Calculated properties

| Formula | Symmetry | Case | experiment | Functional | Remark | Result |
|---|---|---|---|---|---|---|
| Al2B2N3P | Cm | (010) face, 4.0 Å slab | - | PBEsol | - | mean nearest-neighbor separation 1.657 Å; slab thickness between the outermost nuclei 3.715 Å; shortest interatomic distance 1.471 Å |
| alpha-cristobalite silicon dioxide | - | (001) face, 7.1 Å slab | bulk SiO2 (phase not stated): band gap 9.0 eV (300 K) | HSE06 | - | calculated Eg 5.26 eV |
| AlInS3 | R32 | mercury at the aluminum position, 1 out of 6 | - | PBE | - | calculated max. energy gap near EF 1.228 eV; calculated occupied-unoccupied gap 0.000 eV |
| In3Al2GaSe6 | - | sheet | - | PBE | - | formation energy -0.58 eV atom⁻¹ |
| CrMoCN | P3m1 | (11-20) surface, 8.4 Å film | - | PBEsol | doubtful | DOS within ~0.2 eV of EF 0.535 states/eV per atom |
| CdZn2SSe2 | P1 | - | - | r²SCAN | - | crystal density 5.100 g/cm³; mean nearest-neighbor separation 2.421 Å; lattice parameter along the a axis 6.994 Å; b 7.018 Å; lattice parameter c 7.742 Å; mean interatomic distance between cadmium and its 4 nearest neighbouring atoms 2.605 Å |
| HgCd2SeTe2 | P3m1 | (11-20) face, 6.7 Å slab | - | r²SCAN | - | ionization potential (IP) 5.43 eV |
| InAuTe2 | R3m | (11-20) face, 9.1 Å slab | - | PBE+D3 | doubtful: it includes the strain energy of another functional's geometry | γ_surf 0.30 J/m^2 |
| α-stannous oxide | P4/nmm | neutral tin vacancy, 32-atom supercell, O-rich conditions | - | MACE-MPA-0 (machine-learned potential) | doubtful: it includes the strain energy of another functional's geometry | energy of formation -1.24 eV |
| Al3Ga3As5P | Cm | - | - | r²SCAN | - | calculated Eg 1.75 eV |
| InAlYN3 | P3m1 | (11-20) face, 6.5 Å slab | - | r²SCAN0 | - | calculated direct band gap 1.579 eV |
| ordered Hf0.5Ti0.5O2 | C2/m | (001) face, 14.5 Å slab | - | rev-vdW-DF2 | - | CBM depth below vacuum 4.18 eV |
| WTi | Pm-3m | - | - | EAM (force field) | - | V/N 16.6 Å3/atom |
| InAl3Sc2N6 | C2/m | - | - | PBEsol | doubtful: the cell and its end members may not have kept one structure | ΔE_mix vs. C2/m Sc5InN6 and C2/m Al5InN6 138.3 meV/atom |
| Al2Sc4YN7 | Cm | - | - | PBE | - | calculated max. energy gap near EF 0.499 eV; calculated occupied-unoccupied gap 0.499 eV |
| In2AuNi | C2/m | - | - | r²SCAN | - | formation energy -0.20 eV atom⁻¹ |
| ordered Sn0.5Ge0.5Te | Cm | - | - | AM05 | - | calculated occupied-unoccupied gap 0.217 eV |
| ordered SrHf0.5Ti0.5O3 | I4/m | (100) face, 5.6 Å slab | - | PBEsol | - | CBM depth below vacuum 1.81 eV |
| CuPd2Li | Fm-3m | iron at the palladium position, 1 out of 16 | - | PBE | - | substitutional energy 1.10 eV |
| Al4Se3S | P3m1 | Cd substituting for Al (site 4 of 4), 1 in 16 | - | r²SCAN+D3(BJ)-ATM | doubtful: it includes the strain energy of another functional's geometry | substitutional energy 1.53 eV |
| lead(II) selenide (PbSe) | Cmcm | sheet, N = 4 layers | - | GLLB-SC | doubtful | effective mass of electrons 0.16 m_0 |
| BiSb3Se6 | - | tin at the antimony position (site 1 of 3) in a sheet, 1 out of 6 | - | HSE06 | - | calculated max. energy gap near EF 0.324 eV; calculated occupied-unoccupied gap 0.000 eV |
| ordered Ga0.25Al0.75P0.5As0.5 | P1 | titanium at the aluminum position (next to 1 As and 3 P), 1 out of 12 | - | LAK | doubtful: the cell isn't fully relaxed | total spin magnetic moment of the cell 1 μB; largest atomic spin magnetic moment 0.876 μB |
| ordered W0.5Mo0.5O3 | P4cc | neutral tungsten vacancy, 32-atom simulation cell | - | PBEsol | doubtful | largest atomic spin magnetic moment 0.998 μB |